DFT results

Calculations on O replacing S in beta-HgS (F-43m, #216) (with 3.7% oxygen) with r2SCAN meta-GGA yield a theoretical electronic gap between occupied and empty levels of 0.000 eV.

With DFT-LDA, we obtain for Ge substituting for P (site 1 of 3) in In6N2P3As (P3m1) (1 in 9) a theoretical electronic gap between occupied and empty levels of 0.000 eV.

Calculations on Cu replacing Sn (7-fold site) in cubic intermetallic Ru3Sn7 (Im-3m, #229) (1 out of 28) with optB88-vdW yield a theoretical electronic gap between occupied and empty levels of 0.000 eV.

With HSE06 hybrid DFT, we obtain for a neutral Sb vacancy (site 2 of 3) in orthorhombic InGa3AsSb3 (Pmm2, #25) (32-site supercell) a theoretical electronic gap between occupied and empty levels of 0.000 eV.

With HSE06 hybrid DFT, we obtain for neutral interstitial In in tetragonal indium aluminum antimonide (In4AlSb5) (I-4, #82) (40-site supercell) a theoretical electronic gap between occupied and empty levels of 0.000 eV.

With PBE0, we obtain for neutral interstitial Cd in trigonal KAg3CdC6N6 (P312, #149) (34-site supercell) a theoretical electronic gap between occupied and empty levels of 2.193 eV.

With r²SCAN-L, we obtain for a neutral In vacancy (site 2 of 2) in monoclinic In2BiSbTe4 (P2/m, #10) (32-site supercell) a theoretical electronic gap between occupied and empty levels of 0.000 eV.

With RS-DDH, we obtain for a neutral Mg vacancy (4-fold site) in orthorhombic magnesium palladium oxide (Mg2PdO4) (Imma, #74) (56-site supercell) a theoretical electronic gap between occupied and empty levels of 1.527 eV, a total spin moment m_s of the cell of 2 μ_B and a largest atomic spin magnetic moment of 0.716 μ_B.

Calculations on As replacing O (next to 5 Li and 1 Nb) in cubic lithium niobium oxide (Li3NbO4) (I-43m, #217) (1 out of 16) with RS-DDH yield a theoretical electronic gap between occupied and empty levels of 2.461 eV, a total spin moment m_s of the cell of 1 μ_B and a largest atomic spin magnetic moment of 0.375 μ_B.

With r²SCAN0, we obtain for Sc11Ti2Cu13O26 (P1) (far pair) a theoretical electronic gap between occupied and empty levels of 3.556 eV, a total spin moment m_s of the cell of 2 μ_B and a largest atomic spin magnetic moment of 0.789 μ_B.

Calculations on Li replacing Zn (next to 1 S and 3 Se) in monoclinic Cd2Zn3SSe4 (C2, #5) (1 out of 9) with HSE06 hybrid DFT yield a theoretical electronic gap between occupied and empty levels of 0.000 eV.

Calculations on a neutral Sb vacancy (site 2 of 2) in orthorhombic In2PSb (Ima2, #46) (32-site supercell) with WC yield a theoretical electronic gap between occupied and empty levels of 0.000 eV.

With DFT (PBEsol), we obtain for Cl replacing O (next to 1 V) in orthorhombic iron vanadium oxide (FeVO4) (Imma, #74) (1 out of 16) a theoretical electronic gap between occupied and empty levels of 0.000 eV.

With HISS, we obtain for hexagonal WMo3S6Te2 (P-6m2, #187) a theoretical electronic gap between occupied and empty levels of 0.000 eV.

Calculations on Rb replacing Na (site 1 of 2) in monoclinic sodium magnesium bismuth oxide (Na3Mg2BiO6) (C2/m, #12) (1 out of 12) with HSE06 hybrid DFT yield a theoretical electronic gap between occupied and empty levels of 3.581 eV.

Calculations on a neutral Cu-on-As antisite in CuIn3As2Se2 (P-4m2) (32-atom cell) with HSE06 hybrid DFT yield a theoretical electronic gap between occupied and empty levels of 0.000 eV.

With DFT (PBEsol), we obtain for trigonal magnesium cadmium mercury selenide (MgCdHg2Se4) (P3m1, #156) a theoretical electronic gap between occupied and empty levels of 0.000 eV.

Calculations on neutral antisite Al on the Sb sublattice (site 3 of 3) in orthorhombic Ga6AlAsSb6 (Imm2, #44) (28-site supercell) with DFT-LDA yield a theoretical electronic gap between occupied and empty levels of 0.000 eV.

With DD-PBE0, we obtain for Cu substituting for Sn in SnO (Pca21) (1 in 16) a theoretical electronic gap between occupied and empty levels of 1.375 eV, a total spin moment m_s of the cell of 1 μ_B and a largest atomic spin magnetic moment of 0.656 μ_B.

With HSE06 hybrid DFT, we obtain for Co substituting for Si in In2Si2O7 (Fd-3m) (1 in 8) a theoretical electronic gap between occupied and empty levels of 2.506 eV, a total spin moment m_s of the cell of 1 μ_B and a largest atomic spin magnetic moment of 1.083 μ_B.

Calculations on Se replacing vanadium in orthorhombic calcium vanadium oxide (CaV2O5) (Pmmn, #59) (1 out of 8) with DD-RSH-CAM yield a theoretical electronic gap between occupied and empty levels of 3.778 eV, a total spin moment m_s of the cell of 1 μ_B and a largest atomic spin magnetic moment of 0.835 μ_B.

Calculations on monoclinic CsH4MnO2F4 (C2/c, #15) with SCAN+rVV10 yield a theoretical electronic gap between occupied and empty levels of 1.752 eV.

With LC-ωPBE, we obtain for O replacing F in trigonal barium magnesium fluoride (Ba2MgF6) (P-3m1, #164) (1 out of 18) a theoretical electronic gap between occupied and empty levels of 10.08 eV, a total spin moment m_s of the cell of 1 μ_B and a largest atomic spin magnetic moment of 0.853 μ_B.

With HSE06 hybrid DFT, we obtain for a neutral O vacancy (site 3 of 5) in V2O5 (Cc) (28-atom cell) a theoretical electronic gap between occupied and empty levels of 1.760 eV, a total spin moment m_s of the cell of 2 μ_B and a largest atomic spin magnetic moment of 0.973 μ_B.

With DD-r²SCANH, we obtain for Au replacing vanadium in monoclinic calcium vanadium oxide (Ca3V2O8) (C2/m, #12) (1 out of 8) a theoretical electronic gap between occupied and empty levels of 3.097 eV, a total spin moment m_s of the cell of 2 μ_B and a largest atomic spin magnetic moment of 0.766 μ_B.

Calculations on a neutral Se vacancy (site 2 of 4) in monoclinic Ge7S2Se4Te (Cm, #8) (42-site supercell) with DFT-LDA yield a theoretical electronic gap between occupied and empty levels of 0.000 eV.

With LC-ωPBE, we obtain for a neutral Y vacancy (7-fold site) in Y2MnS4 (Cmc21) (28-atom cell) (remark: not the ground state) a theoretical electronic gap between occupied and empty levels of 3.844 eV, a total spin moment m_s of the cell of 17 μ_B and a largest atomic spin magnetic moment of 4.556 μ_B.

With DFT (PBEsol), we obtain for neutral antisite Mn on the Te sublattice in rhombohedral MnCu2TeO6 (R3, #146) (40-site supercell) (remark: doubtful) a theoretical electronic gap between occupied and empty levels of 0.000 eV.

Calculations on cubic cesium rubidium iron fluoride (Cs2RbFeF6) (Fm-3m, #225) with DFT-LDA yield a theoretical electronic gap between occupied and empty levels of 1.623 eV.

With DD-r²SCANH, we obtain for tetragonal Cs2SnBr2Cl4 (I4/mmm, #139) a theoretical electronic gap between occupied and empty levels of 4.972 eV.

With DSH, we obtain for a neutral Cl vacancy in TlCdSbCl6 (P312) (27-atom cell) a theoretical electronic gap between occupied and empty levels of 2.951 eV, a total spin moment m_s of the cell of 1 μ_B and a largest atomic spin magnetic moment of 0.614 μ_B.

Calculations on Bi replacing S in monoclinic LiSbS (P21/m, #11) (1 out of 8) with HSE06 hybrid DFT yield a theoretical electronic gap between occupied and empty levels of 0.176 eV, a total spin moment m_s of the cell of 1 μ_B and a largest atomic spin magnetic moment of 0.333 μ_B.